First-principles data

w-Al0.75Sc0.25N:Lu with Lu at 4.17% of cation sites, cell and ions relaxed to zero stress, one Al34Sc12Lu2N48 SQS cell, single ferroelectric domain; HSE06 hybrid DFT (remark: the same calculation in r2SCAN+rVV10 missed its lab check); piezoelectric charge coefficient (d33) 16.3 pm/V; piezoelectric charge coefficient (d31) -6.1 pm/V; piezoelectric charge coefficient (d15) -2.6 pm/V; d33,f piezo coefficient of a clamped thin film (c-axis direction) 9.66 pm/V
wurtzite AlN with Mg on 4.17% of the cation sites and Hf on 4.17% of the cation sites, stress-free, one quasi-random Al44Mg2Hf2N48 cell, single domain; r2SCAN+rVV10 (remark: this method missed its lab check); piezoelectric charge coefficient (d33) 6.8 pm/V; piezoelectric charge coefficient (d31) -2.7 pm/V; piezoelectric charge coefficient (d15) -2.7 pm/V; d33,f piezo coefficient of a clamped thin film (c-axis direction) 4.98 pm/V
polar orthorhombic Hf0.5Zr0.5O2 (space group 29) with cation-site La at 12.5% and compensating O vacancies on 3.12% of the O sublattice, unstressed, one Hf14Zr14La4O62 special quasi-random structure, single-domain, long axis labelled 1, positive 3 along the polarization relative to the fluorite parent phase; HSE06 hybrid DFT (remark: not checked against measurements; the polar phase is strongly distorted; functionals disagree widely); piezoelectric charge coefficient (d33) 0.7 pm/V; d33,f piezo coefficient of a clamped thin film (c-axis direction) -1.58 pm/V
polar orthorhombic (Pca21) Hf0.5Zr0.5O2 with Sr on 9.38% of the cation sites and compensating vacancies on 4.69% of the O sites, stress-free, one quasi-random Zr15Hf14Sr3O61 cell, single domain, axis 1 the long one and 3 along the polarization as counted from fluorite; DFT (PBEsol) (remark: not checked against measurements); piezoelectric charge coefficient (d33) -3.0 pm/V; piezoelectric charge coefficient (d31) 0.8 pm/V; piezoelectric charge coefficient (d32) -2.6 pm/V; piezoelectric charge coefficient (d15) 3.0 pm/V; piezoelectric charge coefficient (d24) 9.7 pm/V; d33,f piezo coefficient of a clamped thin film (c-axis direction) -3.63 pm/V
wurtzite AlN with charge-compensating vacancies on 4.17% of cation sites and 4.17% of N sites, variable-cell relaxation to zero stress, Al46N46 supercell, single-domain state; HSE06 hybrid DFT; piezoelectric charge coefficient (d33) 6.5 pm/V; piezoelectric charge coefficient (d31) -2.5 pm/V; piezoelectric charge coefficient (d15) -2.4 pm/V; d33,f piezo coefficient of a clamped thin film (c-axis direction) 4.93 pm/V
wurtzite GaN with Zn on 8.33% of the cation sites and Ge on 8.33% of the cation sites, stress-free, one quasi-random Ga40Zn4Ge4N48 cell, single domain; r2SCAN meta-GGA (remark: the same calculation in r2SCAN+rVV10 missed its lab check); piezoelectric charge coefficient (d33) 2.4 pm/V; piezoelectric charge coefficient (d31) -1.3 pm/V; piezoelectric charge coefficient (d15) -2.9 pm/V; d33,f piezo coefficient of a clamped thin film (c-axis direction) 1.79 pm/V
w-Al0.67Sc0.33N:Lu with Lu at 8.33% of cation sites, cell and ions relaxed to zero stress, one Al28Sc16Lu4N48 SQS cell, single ferroelectric domain; HSE06 hybrid DFT (remark: the same calculation in r2SCAN+rVV10 missed its lab check); piezoelectric charge coefficient (d33) 28.9 pm/V; piezoelectric charge coefficient (d31) -10.5 pm/V; piezoelectric charge coefficient (d15) -2.3 pm/V; d33,f piezo coefficient of a clamped thin film (c-axis direction) 14.01 pm/V
wurtzite Al0.75Sc0.25N with Ca on 4.17% of the cation sites and Zr on 4.17% of the cation sites, stress-free, one quasi-random Al32Sc12Zr2Ca2N48 cell, single domain; HSE06 hybrid DFT (remark: the same calculation in r2SCAN+rVV10 missed its lab check); piezoelectric charge coefficient (d33) 18.2 pm/V; piezoelectric charge coefficient (d31) -6.8 pm/V; piezoelectric charge coefficient (d15) -3.0 pm/V; d33,f piezo coefficient of a clamped thin film (c-axis direction) 10.36 pm/V
w-GaN:Sb with Sb at 4.17% of cation sites, cell and ions relaxed to zero stress, one Ga46Sb2N48 SQS cell, single ferroelectric domain; DFT-LDA (remark: the same calculation in r2SCAN+rVV10 missed its lab check; functionals disagree widely); piezoelectric charge coefficient (d33) 1.3 pm/V; d33,f piezo coefficient of a clamped thin film (c-axis direction) 0.68 pm/V
w-Al0.67Sc0.33N:Lu with Lu at 2.08% of cation sites, cell and ions relaxed to zero stress, one Al31Sc16LuN48 SQS cell, single ferroelectric domain; r2SCAN meta-GGA (remark: the same calculation in r2SCAN+rVV10 missed its lab check); piezoelectric charge coefficient (d33) 22.0 pm/V; piezoelectric charge coefficient (d31) -7.9 pm/V; piezoelectric charge coefficient (d15) -2.2 pm/V; d33,f piezo coefficient of a clamped thin film (c-axis direction) 11.84 pm/V
w-GaN:Sc with Sc at 25% of cation sites, cell and ions relaxed to zero stress, one Ga36Sc12N48 SQS cell, single ferroelectric domain; DFT-LDA (remark: the same calculation in r2SCAN+rVV10 missed its lab check); piezoelectric charge coefficient (d33) 9.5 pm/V; piezoelectric charge coefficient (d31) -3.9 pm/V; piezoelectric charge coefficient (d15) -3.7 pm/V; d33,f piezo coefficient of a clamped thin film (c-axis direction) 5.87 pm/V
polar orthorhombic HfO2 (space group 29) with cation-site Fe at 12.5% and compensating O vacancies on 3.12% of the O sublattice, unstressed, one Hf28Fe4O62 special quasi-random structure, single-domain, long axis labelled 1, positive 3 along the polarization relative to the fluorite parent phase; r2SCAN meta-GGA (remark: not checked against measurements); piezoelectric charge coefficient (d33) -1.8 pm/V; piezoelectric charge coefficient (d31) -4.6 pm/V; piezoelectric charge coefficient (d32) -1.7 pm/V; piezoelectric charge coefficient (d15) -3.3 pm/V; piezoelectric charge coefficient (d24) 5.4 pm/V; d33,f piezo coefficient of a clamped thin film (c-axis direction) -3.34 pm/V
w-Al0.75Sc0.25N:In with In at 12.5% of cation sites, cell and ions relaxed to zero stress, one Al30Sc12In6N48 SQS cell, single ferroelectric domain; DFT-LDA (remark: the same calculation in r2SCAN+rVV10 missed its lab check); piezoelectric charge coefficient (d33) 16.3 pm/V; piezoelectric charge coefficient (d31) -6.3 pm/V; piezoelectric charge coefficient (d15) -3.7 pm/V; d33,f piezo coefficient of a clamped thin film (c-axis direction) 9.26 pm/V
wurtzite Al0.75Sc0.25N with substitutional Ca (4.17% of cations) and substitutional O (4.17% of anions), cell and ions relaxed to zero stress, one Al34Sc12Ca2N46O2 SQS cell, single ferroelectric domain; r2SCAN meta-GGA (remark: the same calculation in r2SCAN+rVV10 missed its lab check); piezoelectric charge coefficient (d33) 14.9 pm/V; piezoelectric charge coefficient (d31) -5.6 pm/V; piezoelectric charge coefficient (d15) -2.8 pm/V; d33,f piezo coefficient of a clamped thin film (c-axis direction) 9.07 pm/V
HfO2:Zr in the polar orthorhombic phase at 25% cation substitution, the dopants filling adjacent (100) cation planes in turn, cell and ions relaxed to zero stress, Hf24Zr8O64 cell, single-domain state, 1 along the long axis, 3 along P measured from the fluorite phase; HSE06 hybrid DFT (remark: not checked against measurements); piezoelectric charge coefficient (d33) -1.7 pm/V; piezoelectric charge coefficient (d31) -3.8 pm/V; piezoelectric charge coefficient (d32) -1.7 pm/V; piezoelectric charge coefficient (d15) -3.4 pm/V; piezoelectric charge coefficient (d24) 5.8 pm/V; d33,f piezo coefficient of a clamped thin film (c-axis direction) -3.22 pm/V
polar o-HfO2 co-doped on the cation sublattice with Ga (12.5%) and Nb (12.5%), unstressed, one Hf24Ga4Nb4O64 special quasi-random structure, single-domain, long axis labelled 1, positive 3 along the polarization relative to the fluorite parent phase; r2SCAN meta-GGA (remark: not checked against measurements; uncertain, as one strain is very soft; functionals disagree widely); piezoelectric charge coefficient (d33) -7.7 pm/V
germanium-doped ZrO2 in the polar Pca2_1 phase, Ge on 6.25% of cation sites, unstressed, one Zr30Ge2O64 special quasi-random structure, single-domain, long axis labelled 1, positive 3 along the polarization relative to the fluorite parent phase; r2SCAN+rVV10 (remark: not checked against measurements); piezoelectric charge coefficient (d33) -2.5 pm/V; piezoelectric charge coefficient (d31) -5.4 pm/V; piezoelectric charge coefficient (d32) -3.2 pm/V; piezoelectric charge coefficient (d15) -6.1 pm/V; piezoelectric charge coefficient (d24) 13.4 pm/V; d33,f piezo coefficient of a clamped thin film (c-axis direction) -4.96 pm/V
w-Al0.75Sc0.25N:Y with Y at 12.5% of cation sites, cell and ions relaxed to zero stress, one Al30Sc12Y6N48 SQS cell, single ferroelectric domain; DFT-LDA (remark: the same calculation in r2SCAN+rVV10 missed its lab check); piezoelectric charge coefficient (d33) 31.9 pm/V; piezoelectric charge coefficient (d31) -11.9 pm/V; piezoelectric charge coefficient (d15) -3.2 pm/V; d33,f piezo coefficient of a clamped thin film (c-axis direction) 15.14 pm/V
polar orthorhombic ZrO2 whose cation sites are 6.25% Al and 6.25% Ga, with 3.12% of the O sites vacant to compensate, unstressed, one Zr28Al2Ga2O62 special quasi-random structure, single-domain, long axis labelled 1, positive 3 along the polarization relative to the fluorite parent phase; r2SCAN+rVV10 (remark: not checked against measurements; the polar phase is strongly distorted); piezoelectric charge coefficient (d33) -2.0 pm/V; piezoelectric charge coefficient (d31) 1.0 pm/V; piezoelectric charge coefficient (d32) -3.7 pm/V; piezoelectric charge coefficient (d15) -1.6 pm/V; piezoelectric charge coefficient (d24) 13.7 pm/V; d33,f piezo coefficient of a clamped thin film (c-axis direction) -3.25 pm/V
GaN (wurtzite), Zn content 8.33% and Ta content 4.17% of cation sites, cell and ions relaxed to zero stress, one Ga42Zn4Ta2N48 SQS cell, single ferroelectric domain; DFT (PBEsol) (remark: the same calculation in r2SCAN+rVV10 missed its lab check); piezoelectric charge coefficient (d33) 3.3 pm/V; piezoelectric charge coefficient (d31) -1.6 pm/V; piezoelectric charge coefficient (d15) -3.2 pm/V; d33,f piezo coefficient of a clamped thin film (c-axis direction) 2.35 pm/V
polar orthorhombic (Pca21) ZrO2 with La on 12.5% of the cation sites, Ge on 6.25% of the cation sites and compensating vacancies on 3.12% of the O sites, stress-free, one quasi-random Zr26La4Ge2O62 cell, single domain, axis 1 the long one and 3 along the polarization as counted from fluorite; DFT (PBEsol) (remark: not checked against measurements; the polar phase is strongly distorted; a more distorted form of the stress-free polar phase is lower); piezoelectric charge coefficient (d33) -1.3 pm/V; piezoelectric charge coefficient (d31) -4.1 pm/V; piezoelectric charge coefficient (d32) -1.1 pm/V; piezoelectric charge coefficient (d15) -0.6 pm/V; piezoelectric charge coefficient (d24) 19.1 pm/V; d33,f piezo coefficient of a clamped thin film (c-axis direction) -2.58 pm/V
wurtzite GaN with Ca on 8.33% of the cation sites and Ge on 8.33% of the cation sites, stress-free, one quasi-random Ga40Ca4Ge4N48 cell, single domain; DFT (PBEsol) (remark: the same calculation in r2SCAN+rVV10 missed its lab check); piezoelectric charge coefficient (d33) 3.6 pm/V; piezoelectric charge coefficient (d31) -1.8 pm/V; piezoelectric charge coefficient (d15) -4.2 pm/V; d33,f piezo coefficient of a clamped thin film (c-axis direction) 2.47 pm/V
cation-deficient wurtzite ZnO with 4.17% of cation sites vacant to compensate Ga on 8.33% of cation sites, cell and ions relaxed to zero stress, one Zn42Ga4O48 SQS cell, single ferroelectric domain; r2SCAN+rVV10 (remark: this method missed its lab check); piezoelectric charge coefficient (d33) 13.8 pm/V; piezoelectric charge coefficient (d31) -6.7 pm/V; piezoelectric charge coefficient (d15) -14.1 pm/V; d33,f piezo coefficient of a clamped thin film (c-axis direction) 6.83 pm/V
wurtzite Zn0.67Mg0.33O with Sr on 4.17% of the cation sites, stress-free, one quasi-random Zn30Mg16Sr2O48 cell, single domain; r2SCAN+rVV10 (remark: this method missed its lab check); piezoelectric charge coefficient (d33) 18.1 pm/V; piezoelectric charge coefficient (d31) -8.1 pm/V; piezoelectric charge coefficient (d15) -12.0 pm/V; d33,f piezo coefficient of a clamped thin film (c-axis direction) 8.45 pm/V